Calculated properties

Calculations on the reaction O-H* + HfI4 → O-HfI3* + HI at a full inhibitor layer of butylphosphonic acid (bound by BuPO3H2 + OH* → PC4H10O3* + H2O; 3.3 per nm²), less one molecule per cell, on a-HfO₂ slab with 6.7 surface OH per nm² (1.19 nm² supercell) with rev-vdW-DF2//r2SCAN+rVV10 (remark: not checked against measurements; one patch of a glass that a learned potential made) yield a ΔEr for non-interacting reactants going to non-interacting products of -0.23 eV.
With rev-vdW-DF2, we obtain for Al(CH₃)F* → AlF* + CH₃* on the Al-terminated γ-TiAl (110) surface (remark: this method puts whole depositions too far uphill) a reaction energy relative to isolated adsorbed species, without coadsorbate interactions of 0.59 eV.
With DFT (PBEsol), we obtain for the band of the Si-O stretch of OH bonded to Si (mixed with the bend of CH bonded to two C and Hf; motion of the slab's own bonds; the lower in wavenumber of 2 such; 2 modes per cell) at the reacting site after the step O-H* + HfCp(NMe2)3 → O-Hf(C5H5)(NMe2)2* + HNMe2 on α-cristobalite SiO₂(101) with a single-silanol density of 4.9 nm⁻² (cell area 1.6 nm²) (remark: not checked against measurements; the product may have lower forms) an integrated IR absorption intensity per cell, polarised along the surface normal of 87 km/mol.
With r2SCAN+rVV10, we obtain for the reaction O-H* + MoCl5 → O-MoCl4* + HCl at a full inhibitor layer of acetylacetone (enol) (bound by Hacac + OH* → C5H7O2* + H2O; 3.1 per nm²), less one molecule per cell, on a-Ta₂O₅ slab with 4.7 surface OH per nm² (1.27 nm² supercell) (remark: one patch of a glass that a learned potential made; the slab has a lower form) a net Bader charge of the reacting O atom at the TS of -1.09 e, a net Bader charge of the reacting H atom at the TS of 0.52 e, a net Bader charge of the reacting Mo atom at the TS of 2.22 e and a net Bader charge of the reacting Cl atom at the TS of -0.52 e.
With HSE06-D3(BJ) on r2SCAN+rVV10 geometries, we obtain for a stack of α-In2Se3-type In2S3 (fourfold side down), α-In2Se3-type In2S3 (fourfold side up) and α-In2Se3-type In2S3 (fourfold side down) (bottom to top) in AbBcA BcAaB AbBcA stacking (stacking listed bottom to top, anions in uppercase) (remark: not checked against measurements) a potential step (top vacuum minus bottom vacuum) of -1692.4 mV and an out-of-plane dipole moment per unit area P_2D (positive upward) of -14.985 pC/m.
With HSE06 hybrid DFT, we obtain for Fe interstitial migration in β-trisilicon tetranitride [P6₃/m] (path: the lowest for long-range travel along one line, charge +1) (remark: the supercell may bias an open shell's anisotropy; not checked against measurements) a lowest principal component of the activation elastic dipole tensor, transition state minus the orientation average of the ground state (positive if the crystal expands) of -1.3 eV, a second-largest eigenvalue of the migration dipole tensor P_sad − ⟨Pgs⟩, ground state averaged over its orientations, positive sign for dilation of -0.4 eV and a largest principal value of the saddle-point elastic dipole tensor relative to the orientationally averaged ground-state dipole tensor (positive for lattice expansion) of 4.3 eV.
With PBE0-D3(BJ)//ωB97X-D3(BJ), we obtain for the electron-induced loss of a singly charged fluorine cation from gas-phase TeHF leaving neutral TeH and 2 free electrons (remark: not checked against measurements) a thermochemical reaction threshold ΔE(0 K) of 20.71 eV.
With ωB97X-D3(BJ), we obtain for gaseous ZnI (name: zinc monoiodide) a Hirshfeld charge of the zinc atom of 0.27 e, a Hirshfeld charge of the iodine atom of -0.27 e, a Hirshfeld spin population on the Zn atom of 0.79 and a Hirshfeld spin population on the I atom of 0.21.
With r2SCAN+rVV10, we obtain for polar orthorhombic (Pca21) HfO₂ with Ti on 12.5% of the cation sites (film orientation (111), biaxial strain +2%, alloy model: one Hf₂₈Ti₄O₆₄ SQS, domain state: single, tensor axes: 1 = long axis, 3 = P direction from the fluorite reference) (remark: not checked against measurements) an elastic stiffness C44 of 84 GPa, an elastic stiffness C55 of 35 GPa and an elastic stiffness C66 of 105 GPa.
With r2SCAN+rVV10, we obtain for the reaction Si-O + H2O → Si-OH + H-O of one molecule with one Si-O bond in Zn₂SiO₄ in the amorphous state (one representative site: d(Si–O) = 1.65 Å, attacked Si neighbors 4 O, leaving O neighbors 1 Si + 2 Zn, ∠Si–O–X = 117°, 134° from this bond) (remark: this method missed its lab check on reaction energies; a learned potential made the glass; other bonds change too; the search is unsure in glasses with a metal) a ΔG_rxn (25 °C, each gas at 1 bar) of 0.87 eV, a ΔG_rxn (400 °C, each gas at 1 bar) of 1.54 eV and a ΔG_rxn (900 °C, each gas at 1 bar) of 2.39 eV.
Calculations on gas-phase ligand exchange between ReF₆ and Al(CH₃)₃ to form Re(CH₃)F₅ and Al(CH₃)₂F with PBE0-D3(BJ)//ωB97X-D3(BJ) (remark: not checked against measurements; strong spin-orbit coupling is left out) yield an enthalpy of activation at 298 K (doublet pathway, from separated reactants) of 17.5 kJ mol⁻¹.
With transition-state theory on rev-vdW-DF2//r2SCAN+rVV10 (no better than guessing on published processes), we obtain for the initial uptake of (2,4-dimethylpentadienyl)(ethylcyclopentadienyl)ruthenium after the inhibitor aniline (100 Pa; a layer with a one-molecule gap in each cell wherever it stays) on bare Ru(0001) surface relative to amorphous SiO₂ with 4.1 OH nm⁻² (precursor gas at 10 Pa) (remark: this method missed its lab check on sticking probabilities; first steps on ideal surfaces, not a film's selectivity; one patch of a glass that a learned potential made; the limits are for a further step that takes 1 s or no time; the slab has a lower form; this approach missed its lab check on selectivity; uptake on Ru(0001) may be too high; uptake on SiO2 is rough) a lower bound on log10 of the ratio of uptake rates, Ru(0001) to SiO₂, at 150 °C of 0.1 and an upper bound of log_10(r_Ru(0001)/r_SiO₂), r = uptake rate, at 150 °C of 9.6.
Calculations on the point defect Oᵢ in 4H-carborundum [P6₃mc] (total magnetic moment 1 μB for q = +1 and 0 μB for q = 0, metastable configuration at q = 0) with HISS (remark: this method missed its lab check) yield a (+/0) defect level above the top of the valence band of 0.92 eV and a (+/0) defect level below the bottom of the conduction band of 2.76 eV.
Calculations on SiMe3(NMe2) adsorbed on fluorinated bixbyite In2O3(111), with 3.4 bridging F per nm² (coverage 0.56 per nm², intact) with RPBE-D3//r2SCAN+rVV10 (remark: not checked against measurements) yield a binding energy to the surface (negative if bound) of -1.06 eV.
Calculations on the reaction (MeCp)* → cyclo[C(CH2)CHCHCHCH]* + H* on Ir(111) with rev-vdW-DF2 (remark: not checked against measurements) yield a reaction energy relative to isolated adsorbed species, without coadsorbate interactions of -0.49 eV.
Calculations on gaseous SnCl(OEt) (name: chloro(ethoxo)tin) with ωB97M-V//ωB97X-D3(BJ) yield an rms radius of the orbital vacated by ionization without geometry relaxation of 2.1 angstrom.